{"compound": "monoclinic LiSm2FeO6", "space_group": "No. 14", "method": "r²SCAN", "remark": "4f moments left out", "net spin moment [μ_B/atom]": 0.00}